4H-carborundum (P6_3mc, hexagonal), tantalum atom occupying a silicon lattice site (Ta(Si)), 4H polytype, charge -1, spin 1, on the quasi-cubic site of Si, about C3v symmetry, nucleus: C with 3 Si at 1.86 Å and 1 Ta at 2.21 Å, 2.21 Å from the atom with the most spin
functional: r2SCAN on HSE06 geometries
remark: in a test radical the isotropic part was over 25% off the all-electron value
¹³C Fermi contact term a: -9.14 MHz
anisotropic ¹³C HFC A_aniso (A∥ = A_iso + 2A_aniso): -0.06 MHz

C (Fd-3m), Na on C's site, charge 0, spin 3/2, about Td symmetry, nucleus: C with 4 C at 1.48 to 1.55 Å, 1.48 Å from the atom with the most spin, mean of 12 alike
functional: PBEsol on HSE06 geometries
¹³C Fermi contact term a: -5.44 MHz
anisotropic ¹³C HFC A_aniso (A∥ = A_iso + 2A_aniso): 0.60 MHz
atomic spin population (Voronoi partitioning): 0.007 electrons